{"compound": "Al3 cluster on Cu(100)", "system": "without surface reaction", "method": "RPBE", "remark": "the same calculation in r2SCAN+rVV10 missed its lab check", "energy of the heaped or upright form less the flat-lying form [eV]": 1.16}
{"compound": "3-atom Au cluster on the TiN(111) surface terminated with a monolayer of NH substituting for the next N layer", "system": "without surface reaction", "method": "RPBE", "remark": "the same calculation in r2SCAN+rVV10 missed its lab check; an idealized termination", "energy of the heaped or upright form less the flat-lying form [eV]": 1.07}
{"compound": "a 6-atom W cluster on bare α-MoO3(010)", "system": "unreacted with the surface", "method": "PBEsol", "remark": "the same calculation in r2SCAN+rVV10 missed its lab check; an atom lies within the surface; rests on an intact structure that is metastable against reacting with the surface; the flat form may be barely stable, or a saddle; the flat form isn't level", "energy of the heaped or upright form less the flat-lying form [eV]": -1.05}
{"compound": "Rh_5 cluster on a 1T-PtSe2 monolayer", "system": "without surface reaction", "method": "PBEsol", "remark": "the same calculation in r2SCAN+rVV10 missed its lab check; rests on an intact structure that is metastable against reacting with the surface; the flat form isn't level", "energy of the heaped or upright form less the flat-lying form [eV]": -0.50}
{"compound": "a 4-atom Sn cluster on bare cubic TaN(100), distorted", "system": "unreacted with the surface", "method": "RPBE", "remark": "the same calculation in r2SCAN+rVV10 missed its lab check; a soft, vacancy-free slab, unlike the real crystal", "energy of the heaped or upright form less the flat-lying form [eV]": -0.19}
{"compound": "Zn2 cluster on W(110)", "system": "without surface reaction", "method": "PBEsol", "remark": "the same calculation in r2SCAN+rVV10 missed its lab check", "energy of the heaped or upright form less the flat-lying form [eV]": 1.37}
{"compound": "cluster of 6 Rh atoms on pristine, unpassivated wurtzite ZnO(10-10)", "system": "without surface reaction", "method": "HSE06+D3(BJ)//r2SCAN+rVV10", "remark": "the same calculation in r2SCAN+rVV10 missed its lab check; rests on an intact structure that is metastable against reacting with the surface; the program warned about an electronic state; the flat form isn't level", "energy of the heaped or upright form less the flat-lying form [eV]": -0.45}
{"compound": "Cu_6 on low-temperature (α) cristobalite SiO2(101), 4.9 F·nm⁻²", "system": "without surface reaction", "method": "HSE06+D3(BJ)//r2SCAN+rVV10", "remark": "the same calculation in r2SCAN+rVV10 missed its lab check", "energy of the heaped or upright form less the flat-lying form [eV]": 0.19}